- KLiTe2 [P63/mmc]: PBE+D4 (remark: without LO-TO splitting) maximum zone-center phonon frequency (no LO-TO splitting) 191 cm⁻¹
- PbSnSSe [R3m]: DFT-LDA G<sub>Hill</sub> 36.14 GPa, Young's modulus (Voigt–Reuss–Hill average) 90.65 GPa, C<sub>11</sub> 107.4 GPa, C<sub>12</sub> 30.78 GPa, C<sub>13</sub> 46.69 GPa, C<sub>33</sub> 89.78 GPa
- CoOs<sub>4</sub>Ti<sub>6</sub>Hf<sub>3</sub> [P6<sub>3</sub>/mmc]: GGA-PBE volume 17.2 Å3/atom
- Hg2SeTe [R-3m], on the lattice of Cd2SeTe: r²SCAN average DOS within approximately ±0.2 eV of the Fermi level 0.526 states/eV per atom, average v<sub>F</sub> 6.466 10⁵ m/s
- Sb<sub>2</sub>Se<sub>2</sub>Te, 2D slab, biaxial strain ε<sub>∥</sub> = -1.6%: GLLB-SC harmonic mean of the directional hole effective masses 0.243 m_e
- rock-salt GaN [Fm-3m]: GW (G0W0 from PBE) theoretical E<sub>g</sub>^dir 3.561 eV [expt.: GaN (wurtzite, P63mc): band gap = 3.39 eV (298 K)]
- PtCo<sub>2</sub>Fe<sub>3</sub> [P4/mmm], (001)-plane biaxial strain: -1.5%: GGA-PBEsol average DOS within approximately ±0.4 eV of the Fermi level 1.057 states/eV per atom, spin polarization P close to the Fermi level -43.50 %, maximum local spin moment 2.684 μB, average in-plane stress (σ<sub>xx</sub> + σ<sub>yy</sub>)/2 (tensile > 0) -1.256 GPa
- SnC7 [P-43m]: GW (G0W0 from PBEsol) theoretical E<sub>g</sub>^dir 2.387 eV